Simulation summary

The 48 Ga atoms in amorphous In-Ga oxide (In:Ga = 1:2) (defect-free, quenched sample 8) was studied in r²SCAN (remark: not checked against measurements; a learned potential made the glass), where its standard deviation over atoms of the initial-state Ga 1s shift equals 0.27 eV, its lowest initial-state Ga 1s binding-energy shift (relative to their mean) equals -0.59 eV and its highest initial-state Ga 1s binding-energy shift (relative to their mean) equals 0.47 eV.
The 72 Ga atoms in amorphous Ga2O3 (defect-free, quenched sample 8) was studied in r²SCAN (remark: not checked against measurements; a learned potential made the glass), where its standard deviation over atoms of the initial-state Ga 1s shift equals 0.23 eV, its lowest initial-state Ga 1s binding-energy shift (relative to their mean) equals -0.56 eV and its highest initial-state Ga 1s binding-energy shift (relative to their mean) equals 0.47 eV.
The 6 Ga atoms in amorphous In-Ga-Zn-O (In:Ga:Zn = 5:1:6) (defect-free, quenched sample 5) was studied in r²SCAN (remark: not checked against measurements; a learned potential made the glass), where its standard deviation over atoms of the initial-state Ga 1s shift equals 0.29 eV, its lowest initial-state Ga 1s binding-energy shift (relative to their mean) equals -0.33 eV and its highest initial-state Ga 1s binding-energy shift (relative to their mean) equals 0.39 eV.